Calculated properties

Q: What does PET-OMat-S (machine-learned potential) give for KLi₂Sb (Fm-3m)?
A: The Hill shear modulus is 12.32 GPa, the Young's modulus (Voigt–Reuss–Hill average) is 31.69 GPa, the C11 is 53.52 GPa, the C12 is 10.33 GPa, the C44 is 8.30 GPa and the ν_H is 0.286.

Q: What does BEEF-vdW give for CaBiAsO6 (P312)?
A: The effective mass of electrons is 0.44 m0.

Q: What does HSE06 hybrid DFT give for La₄S₄SeTe (C2/m)?
A: The mean nearest-neighbour (NN) distance of lanthanum for a coordination number of 6 is 2.962 Å.

Q: What does RPA@PBEsol give for CrFe2Pd2 (Fmmm) (remark: doubtful: it includes the strain energy of another functional's geometry)?
A: The alloy formation enthalpy from the I4/mmm parent compounds Cr₃Pd₂ and Fe₃Pd₂ is 63.52 meV/atom.

Task: estimate the PBEsol+SOC result for As₂HgK₂Na₂ (R-3m).
Answer: computed min. direct gap 0.628 eV

Task: estimate the HSE06 hybrid DFT result for Cl₆K₂LaRb (R3).
Answer: computed energy band gap 6.64 eV

Q: What does HSE06 hybrid DFT give for ZnZr2Ti (P4/mmm) (remark: doubtful: it includes the strain energy of another functional's geometry)?
A: The formation enthalpy is -0.09 eV/atom.

Task: estimate the revTPSS result for YZr3N4 (Cmmm).
Answer: DOS near E_F (about ±0.2 eV) 0.273 states/eV per atom

Task: estimate the HSE06 hybrid DFT result for InScSe₂ (P6₃/mmc) (-2% biaxial strain in the (0001) plane).
Answer: out-of-plane strain normal to (0001) 1.074 %

Task: estimate the revTPSS result for Mo₂P₃ (P-6m2) (+2.25% biaxial strain in the (0001) plane, other dimensions held).
Answer: computed energy band gap 0.00 eV

Task: estimate the HSE06 hybrid DFT result for GeHf₂ (I4/mcm) (-1% biaxial strain in the (001) plane).
Answer: DOS near E_F (about ±0.2 eV) 0.358 states/eV per atom, energy difference ΔE with respect to the unstrained lattice 3.151 meV/atom and ⟨σ_∥⟩ (tension positive) -2.537 GPa

Task: estimate the DFT-LDA result for SeTeZn₂ (I-42d).
Answer: Θ_D (elastic) 256.3 K

Task: estimate the HSE06 hybrid DFT result for Na₂O₆SeSi (R3) (on the lattice of Na2SiTeO6).
Answer: computed energy band gap 4.06 eV

Q: What does HSE06 hybrid DFT give for LaNiCuGa (R3m) (-3% uniaxial strain along [1-100])?
A: The DOS near E_F (about ±0.2 eV) is 0.558 states/eV per atom, the average band velocity magnitude at E_F is 4.729 10⁵ m/s, the energy difference ΔE with respect to the unstrained lattice is 4.754 meV/atom and the uniaxial stress (+ tensile, − compressive) is -3.084 GPa.

Q: What does vdW-DF2 give for Al₄As₄BSb (I-4m2) (+4.5% shear strain between [100] and [001]) (remark: without LO-TO splitting)?
A: The top zone-centre optical mode is 521 cm-1.

Q: What does r2SCAN+rVV10 give for S₃SeSnW (P3m1)?
A: The computed energy band gap is 0.00 eV.

Task: estimate the HSE06 hybrid DFT result for AlAs₂In₃P₂ (P3m1) (remark: without LO-TO splitting).
Answer: top zone-centre optical mode 379 cm-1

Q: What does mBEEF give for SbSiV (P4/nmm) (on the lattice of NbSiSb)?
A: The DOS near E_F (about ±0.2 eV) is 0.227 states/eV per atom.

Task: estimate the r2SCAN meta-GGA result for orthorhombic ruthenium diboride.
Answer: formation enthalpy -0.31 eV/atom

Q: What does HSE06 hybrid DFT give for Ag₄C₂O₃S₃ (Pm)?
A: The computed energy band gap is 2.63 eV.

Task: estimate the DFT (PBEsol) result for LuNbO₈Si₂ (I-4).
Answer: C13 144.8 GPa, C33 306.8 GPa, C44 82.04 GPa, ν_H 0.307, longitudinal sound velocity v_l (polycrystalline) 7.544 km s⁻¹ and S-wave velocity of the polycrystalline material 3.983 km s⁻¹

Task: estimate the r2SCAN meta-GGA result for AlB2P2Sb (P3m1).
Answer: V/N 16.8 Å³ per atom

Task: estimate the M06-SX result for Mo₂Se₃Te₅W₂ (Pm).
Answer: computed energy band gap 1.28 eV

Q: What does PET-OMat-S (machine-learned potential) give for AuPt₄ (C2/m)?
A: The lowest zone-center optical phonon frequency (negative if imaginary) is 27.08 cm-1.

Task: estimate the optB88-vdW result for As₂SnTe₄ (R-3m).
Answer: C33 38.61 GPa, C44 28.13 GPa and ν_H 0.238

Q: What does r2SCAN+rVV10 give for HfS₂Te₂V (P-6m2)?
A: The computed energy band gap is 0.00 eV.

Q: What does r2SCAN+D3(BJ)-ATM give for La₂O₅SrZn (I4/mcm)?
A: The mean high-frequency relative permittivity is 4.348, the n_avg (long-wavelength limit, mean over directions) is 2.085 and the birefringence (n_e − n_o) is -0.049.

Q: What does r2SCAN meta-GGA give for Ge₂LaPdSi (I4mm) (+2% biaxial strain in the (100) plane)?
A: The lowest zone-center optical phonon frequency (negative if imaginary) is 84.52 cm-1.

Task: estimate the DFT (PBEsol) result for Al₄CuSi (R-3m).
Answer: formation enthalpy -0.05 eV/atom

Q: What does HSEsol give for HgMgS₂ (Pmc2₁)?
A: The computed energy band gap is 2.18 eV.

Task: estimate the DFT-LDA result for AlGa₂In₂P₅ (Imm2).
Answer: formation enthalpy -0.37 eV/atom

Q: What does DFT (PBEsol) give for Ta2VRh (P4/mmm) (remark: without LO-TO splitting)?
A: The top zone-centre optical mode is 281 cm-1.